First-principles data

According to r²SCAN, monoclinic Ba1 Li2 Nb2 O7 (No. 12) has a formation energy of -2.90 eV/atom.

At the r²SCAN level, tetragonal Ag3 Pd1 (No. 139) shows an average Bader charge of Pd of -0.22 e and an average Bader charge of Ag of 0.07 e.

At the r²SCAN level, tetragonal Ni1 Rh2 Ti3 (No. 123) shows a bulk modulus K of 195 GPa.

According to r²SCAN, tetragonal La2 O1 Y1 Zn1 (No. 123) has a Zn 3d orbital occupancy per atom of 10, a mean energy of the filled zinc 3d states measured from the Fermi level of -6.67 eV, an O 2p orbital occupancy per atom of 4.7 and a mean energy of the filled oxygen 2p states measured from the Fermi level of -5.76 eV.

According to r2SCAN+rVV10, monoclinic As6 Pu1 Sr3 Th2 (No. 12) has an average QTAIM atomic volume of Sr of 19.8 Å3, an average QTAIM atomic volume of Th of 23.3 Å3, an average QTAIM atomic volume of Pu of 21.6 Å3 and an average QTAIM atomic volume of As of 36.4 Å3.

According to r²SCAN, BaMg5Si3 (Cmcm) has a 450 nm reflectance of 55 %, a 550 nm reflectance of 54 %, a 633 nm reflectance of 52 % and a 650 nm reflectance of 51 %.

At the r2SCAN+rVV10 level, tetragonal As1 F5 O1 Tl2 (No. 107) shows an energy spacing of the two uppermost valence bands of 0.00 eV.

At the r2SCAN shifted to the HSE06 gap level, KTP-type RbSnO(AsO$_4$) shows a direct absorption onset at α = 1 μm⁻¹ of 4.84 eV, a theoretical absorption onset energy minus bandgap of 0.63 eV, a direct absorption onset at α = 10 μm⁻¹ of 5.79 eV, a linear absorption coefficient (direct transitions, 589 nm) of 0.00 per μm and an ideal solar cell efficiency for a 0.5 μm thick absorber with direct absorption only of 0.0 %.

At the r²SCAN level, orthorhombic ordered Hf$_{1.5}$Zr$_{1.5}$In (No. 47) shows a real part of the dielectric function at 633 nm of -5.9 and an optical dielectric constant (imaginary part, 633 nm) of 22.

According to r²SCAN, orthorhombic Ga2 La1 Ni5 (No. 71) has a 5d-projected local density of states at the Fermi level per eV per lanthanum atom of 0.61, a 4f-projected local density of states at the Fermi level per eV per lanthanum atom of 0.061, a 3d-projected local density of states at the Fermi level per eV per nickel atom of 0.45, a 4s-projected local density of states at the Fermi level per eV per gallium atom of 0.053 and a 4p-projected local density of states at the Fermi level per eV per gallium atom of 0.40.

According to r²SCAN, orthorhombic Ca1 Ge2 La3 (No. 26) has a formation energy of -0.68 eV/atom.

According to r²SCAN, rhombohedral Au1 Pd2 Rh1 Sc4 (No. 166) has a principal EFG component V$_{zz}$ at the Rh site of 1.30 ×10²¹ V/m², a Rh quadrupolar asymmetry parameter η$_Q$ of 0.00, a principal EFG component V$_{zz}$ at the Pd site of -0.45 ×10²¹ V/m², a Pd quadrupolar asymmetry parameter η$_Q$ of 0.00, an absolute value of eQV_zz/h at the palladium nucleus of 7.15 MHz and a highest-frequency Pd NQR line of 2.14 MHz.